According to GAM, V3Fe4 (I4/mmm) (remark: doubtful) has a mean density of states in a window of roughly ±0.2 eV centred on EF of 0.533 states/eV per atom, a spin polarization ratio near the Fermi energy of -1.95 % and a highest spin moment of any atom of 2.336 μB.